Computed values

When interstitial Co in zinc-blende GaAs in F-43m (charge +1, spin 1, about Td symmetry, nucleus: As with 4 Ga at 2.45 to 2.46 Å, 6.34 Å from the atom with the most spin, mean of 24 alike) is calculated with r2SCAN on HSE06 geometries (remark: the isotropic part lacks core polarization; in a test radical the isotropic part was over 25% off the all-electron value), the Fermi contact hyperfine constant of ⁷⁵As is 1.80 MHz and the b(⁷⁵As) (anisotropic hf term, A∥ = a + 2b) is 0.34 MHz.